First-principles data

compound  functional  remark  activation barrier from the adsorbed reactant [eV]
CCHCHCHC* → CHCHCHC* + C* over the Mo/Si-terminated tetragonal MoSi2(110) surface  optB88-vdW//rev-vdW-DF2  the same calculation in rev-vdW-DF2 missed its lab check  1.12